formula  case  theory  remark  energy relative to the monoclinic film [meV per formula unit]
t-ZrO2:Ga (P42/nmc) with 12.5% Ga on the cation sublattice and 3.12% charge-compensating V_O on the O sublattice  clamped to the polar phase's (001) plane at -2% biaxial strain, in its own lowest orientation, one quasi-random Zr28Ga4O62 cell  DFT-PBEsol  the same calculation in r2SCAN+rVV10 missed its lab check; the tetragonal cell is distorted, and is tetragonal only on average  0.9
vacancy-compensated Al-doped Hf0.5Zr0.5O2 in the antipolar Pbca structure, 12.5% Al on cation sites, 3.12% V_O on O sites  clamped to the polar phase's (111) plane at -2% biaxial strain, in its own lowest orientation, one quasi-random Hf14Zr14Al4O62 cell  r2SCAN+rVV10  not checked against measurements; the monoclinic phase is strongly distorted  9.9